Calculated properties

[LDA on r2SCAN+rVV10 geometries] slab model of the monoclinic ZrO2 (100) surface (P21/c, free-standing, 6 cation layers), after replacement of 1 O with 1 NH per 28 Å² on each of the two surfaces (remark: not checked against measurements; sensitive to the arrangement of H): absolute difference in E_vac between the top and bottom surfaces = 0.00 eV
[r2SCAN on r2SCAN+rVV10 geometries] a free-standing (101) film of 8 cation layers cut from non-polar orthorhombic (Pbcn) HfO2, indexed on a 4.9 × 5.7 × 5.2 Å cell, with 3 H2O taken up on each face per 41 Å² cell (remark: not checked against measurements; sensitive to the arrangement of H): absolute difference in E_vac between the top and bottom surfaces = 0.00 eV
[r2SCAN+rVV10] a free-standing (110) film of 8 cation layers cut from polar orthorhombic (Pca21) Hf0.5Zr0.5O2, polar axis c, Hf and Zr in alternate planes, with 2 H2O taken up on each face per 37 Å² cell (remark: not checked against measurements; sensitive to the arrangement of H): absolute difference in E_vac between the top and bottom surfaces = 0.13 eV, ionization potential change ΔI compared with the bare slab (bulk valence band top to vacuum level, both faces averaged) = 0.59 eV